- Na2GeN2 (space group I4/mmm, tetragonal): r2SCAN (remark: doubtful) static dielectric constant 7.8
- ZrSe2 (space group R-3m), -0.75% biaxial strain in the (0001) plane: HSEsol computed band gap 0.76 eV; vs experiment: unstrained ZrSe2 (P-3m1): optical gap = 1.2 eV (nominal composition, actually Se-deficient, optical measurements)
- vanadium tetrafluoride (VF4) (space group P21/c, monoclinic): HSE06 largest local spin magnetic moment μ_spin 0.831 μB
- hcp strontium (space group P63/mmc, hexagonal): PET-OMAD-S (machine-learned potential) Θ_D (elastic) 132.2 K; vs experiment: Sr (phase not stated): Debye temperature = 147 K (limit as T approaches 0 K)
- Al3GaO4 (space group P1), -1.2% uniaxial strain along [001]: r2SCAN cell volume per atom 14.7 Å³ per atom
- LiNaMoSe4 (space group I-4, tetragonal): HSE06 computed minimum vertical band gap 2.008 eV
- Mg4SiGe3N8 (space group P1, triclinic): optB88-vdW reciprocal of the direction-averaged inverse hole effective mass 1.820 m0
- Zr2AuCu (space group Cmmm, orthorhombic): PBEsol (remark: without LO-TO splitting) highest phonon wavenumber at q = 0 (without LO–TO splitting) 227 cm⁻¹
- LaHS2 (space group P21/m, monoclinic): HSE06 computed band gap 3.42 eV
- Sr2Ag2AsPO8 (space group Amm2, orthorhombic): r2SCAN CBM effective mass 0.41 m0
- Na2Bi2O2SSe (space group P4mm), -0.75% uniaxial strain along [001]: HSE06 computed minimum vertical band gap 2.066 eV
- LaAgO3 (space group R-3c, rhombohedral): r2SCAN frequency of the lowest Γ-point optical mode (negative values denote imaginary frequencies) -36.89 cm⁻¹
- HgAlSCl (space group P3m1, trigonal): r2SCAN (remark: doubtful: it includes the strain energy of another functional's geometry) E_f -1.08 eV/atom
- AuGeSb (space group P213): HSE06 computed band gap 0.00 eV
- V3Au2 (space group I4/mmm): SevenNet-l3i5 (machine-learned potential) (remark: doubtful: it relaxed to a cell whose proportions differ from the given one's by over 8%; without LO-TO splitting) highest phonon wavenumber at q = 0 (without LO–TO splitting) 299 cm⁻¹
- B4P3Sb (space group Amm2, orthorhombic), under uniaxial strain of +0.75% in the [001] direction: r2SCAN computed band gap 0.52 eV